Calculated properties

According to HSE06 (partly with r2SCAN force constants) + T-matrix and Boltzmann transport, interstitial tantalum in 3C-SiC (1×10²⁰ cm⁻³ of defects in the +3 charge state, neglecting phonon-carrier scattering) (remark: the same calculation in r2SCAN missed its lab check on dopants that give free carriers; the defect's scattering is probably a little low; from a small supercell, whose images affect the defect strongly; rough, as a distortion around the defect is nearly unstable) has an average phonon-defect scattering rate at 2 THz due to force-constant changes only of 2.2 ns⁻¹, an average phonon-defect scattering rate at 3 THz due to force-constant changes only of 43 ns⁻¹, an average phonon-defect scattering rate at 4 THz due to force-constant changes only of 240 ns⁻¹, an average phonon-defect scattering rate at 6 THz due to force-constant changes only of 47 ns⁻¹, an average phonon-defect scattering rate at 8 THz due to force-constant changes only of 180 ns⁻¹ and an average phonon-defect scattering rate at 12 THz due to force-constant changes only of 180 ns⁻¹. At the PBEsol (partly with r2SCAN force constants) + T-matrix and Boltzmann transport level, a substitutional molybdenum impurity at the boron site in c-BAs (1×10²⁰ cm⁻³ of defects in the -1 charge state, neglecting phonon-carrier scattering) (remark: the same calculation in r2SCAN missed its lab check on dopants that give free carriers; from a small supercell, whose images affect the defect strongly) shows an average phonon-defect scattering rate at 1.5 THz due to force-constant changes only of 0.44 ns⁻¹, an average phonon-defect scattering rate at 2 THz due to force-constant changes only of 1.5 ns⁻¹, an average phonon-defect scattering rate at 3 THz due to force-constant changes only of 14 ns⁻¹, an average phonon-defect scattering rate at 4 THz due to force-constant changes only of 150 ns⁻¹, an average phonon-defect scattering rate at 6 THz due to force-constant changes only of 66 ns⁻¹ and an average phonon-defect scattering rate at 8 THz due to force-constant changes only of 37 ns⁻¹. At the r2SCAN + T-matrix and Boltzmann transport level, a substitutional magnesium impurity at the silicon site in zinc-blende Ge0.5Si0.5 (ordered cell, defect charge -2, defect density 1e20 cm⁻³, scattering by free carriers not included) (remark: this method missed its lab check on dopants that give free carriers; the change in the bonds probably reaches beyond the atoms calculated; the real, disordered material conducts heat much less well) shows an average phonon-defect scattering rate at 0.5 THz due to force-constant changes only of 0.027 ns⁻¹, an average phonon-defect scattering rate at 1 THz due to force-constant changes only of 0.49 ns⁻¹, an average phonon-defect scattering rate at 1.5 THz due to force-constant changes only of 3.4 ns⁻¹, an average phonon-defect scattering rate at 2 THz due to force-constant changes only of 31 ns⁻¹, an average phonon-defect scattering rate at 3 THz due to force-constant changes only of 130 ns⁻¹ and an average phonon-defect scattering rate at 4 THz due to force-constant changes only of 72 ns⁻¹. According to r2SCAN + T-matrix and Boltzmann transport, a substitutional arsenic impurity at the aluminum site in AlN (q = -2, As relaxed off-site, no electron–phonon scattering, defect density 1e20 cm⁻³) (remark: this method missed its lab check on dopants that give free carriers; the defect's scattering is probably a little low) has an average phonon-defect scattering rate at 2 THz due to force-constant changes only of 2.7 ns⁻¹, an average phonon-defect scattering rate at 3 THz due to force-constant changes only of 31 ns⁻¹, an average phonon-defect scattering rate at 4 THz due to force-constant changes only of 200 ns⁻¹, an average phonon-defect scattering rate at 6 THz due to force-constant changes only of 160 ns⁻¹, an average phonon-defect scattering rate at 8 THz due to force-constant changes only of 190 ns⁻¹ and an average phonon-defect scattering rate at 12 THz due to force-constant changes only of 160 ns⁻¹. At the r2SCAN + T-matrix and Boltzmann transport level, a substitutional tungsten impurity at the indium site in bixbyite In2O3 (In(C2) site, q = +3, without phonon-carrier scattering, n_def = 1e20 cm⁻³) (remark: this method missed its lab check on dopants that give free carriers; the defect's scattering is probably a little low) shows an average phonon-defect scattering rate at 0.5 THz due to force-constant changes only of 0.069 ns⁻¹, an average phonon-defect scattering rate at 1 THz due to force-constant changes only of 1.0 ns⁻¹, an average phonon-defect scattering rate at 1.5 THz due to force-constant changes only of 5.0 ns⁻¹, an average phonon-defect scattering rate at 2 THz due to force-constant changes only of 18 ns⁻¹, an average phonon-defect scattering rate at 3 THz due to force-constant changes only of 110 ns⁻¹ and an average phonon-defect scattering rate at 4 THz due to force-constant changes only of 110 ns⁻¹. According to r2SCAN + T-matrix and Boltzmann transport, a substitutional carbon impurity at the oxygen site in rutile SnO2 (charge state +4, off-site C (interstitial–vacancy-like), free-carrier scattering neglected, defect concentration 1×10²⁰ cm⁻³) (remark: this method missed its lab check on dopants that give free carriers; the defect's scattering is probably a little low) has an average phonon-defect scattering rate at 1.5 THz due to force-constant changes only of 41 ns⁻¹, an average phonon-defect scattering rate at 2 THz due to force-constant changes only of 230 ns⁻¹, an average phonon-defect scattering rate at 3 THz due to force-constant changes only of 220 ns⁻¹, an average phonon-defect scattering rate at 4 THz due to force-constant changes only of 170 ns⁻¹, an average phonon-defect scattering rate at 6 THz due to force-constant changes only of 200 ns⁻¹ and an average phonon-defect scattering rate at 8 THz due to force-constant changes only of 190 ns⁻¹. At the PBEsol (partly with r2SCAN force constants) + T-matrix and Boltzmann transport level, interstitial silicon in cubic diamond (C) (1×10^20 uncharged defects per cm³, each with 2 unpaired electrons) (remark: the same calculation in r2SCAN missed its lab check; leaves out scattering by the defect's spin or reorientation; from a small supercell, whose images affect the defect strongly) shows an average phonon-defect scattering rate at 4 THz due to force-constant changes only of 0.59 ns⁻¹, an average phonon-defect scattering rate at 6 THz due to force-constant changes only of 3.8 ns⁻¹, an average phonon-defect scattering rate at 8 THz due to force-constant changes only of 64 ns⁻¹, an average phonon-defect scattering rate at 12 THz due to force-constant changes only of 89 ns⁻¹, an average phonon-defect scattering rate at 16 THz due to force-constant changes only of 190 ns⁻¹ and an average phonon-defect scattering rate at 24 THz due to force-constant changes only of 130 ns⁻¹. At the PBEsol (partly with r2SCAN force constants) + T-matrix and Boltzmann transport level, a substitutional selenium atom in Ge (defect charge +1, spin moment 1 μB, 1×10²⁰ defects per cm³, phonon-electron scattering not included) (remark: the same calculation in r2SCAN missed its lab check on dopants that give free carriers; leaves out scattering by the defect's spin or reorientation; from a small supercell, whose images affect the defect strongly; the host's gap nearly or wholly closes in this functional; sensitive to a small gap between the defect's levels) shows an average phonon-defect scattering rate at 0.5 THz due to force-constant changes only of 0.075 ns⁻¹, an average phonon-defect scattering rate at 1 THz due to force-constant changes only of 1.5 ns⁻¹, an average phonon-defect scattering rate at 1.5 THz due to force-constant changes only of 15 ns⁻¹, an average phonon-defect scattering rate at 2 THz due to force-constant changes only of 42 ns⁻¹, an average phonon-defect scattering rate at 3 THz due to force-constant changes only of 24 ns⁻¹ and an average phonon-defect scattering rate at 4 THz due to force-constant changes only of 22 ns⁻¹.